DFT results

GaInMgSSe2Te (space group P1, no. 1); r²SCAN; electron effective mass m*: 0.21 m0
InGaMgO4 (space group R3m); r²SCAN; electron effective mass m*: 0.27 m0
KRhSe2 (potassium rhodium selenide) (space group R-3m, no. 166), +1% uniaxial strain parallel to [0001]; r²SCAN; electron effective mass m*: 0.33 m0
NaCu2VSe4 (space group P-42m); DFT-LDA; electron effective mass m*: 2.55 m0